{"formula": "Sc₃Rh₂In₃(10-10) surface", "sg": "P-62m", "case": "12.8 Å slab", "xc": "r²SCAN", "work function φ [eV]": 3.48}
{"formula": "MgNiIn(100) surface", "sg": "Pnma", "case": "17.0 Å slab", "xc": "r²SCAN", "work function φ [eV]": 4.04}